Formula & Symmetry & Functional & States at the Fermi level [per eV per atom] \\
\hline
LaNiAl2 & Cmcm & r2SCAN meta-GGA & 0.51 \\